A slab model of the (112̄0) surface of TiAuAl (approximately 9 Å thick, with Cd on the outermost Al sites) was studied in HSE06, where its calculated band gap equals 0.00 eV. Within r²SCAN+SOC, Y2Pd2In [P4/mbm] is found to have a volume of 22.0 Å³ per atom.